Computed values

Crystal	Space group	Functional	ΔHf [eV atom⁻¹]
Ag5CdSn2	Pmm2, orthorhombic	PET-OMAD-S (machine-learned potential)	-0.03
Re2PtGa	Pmmm, orthorhombic	DFT-PBEsol	0.14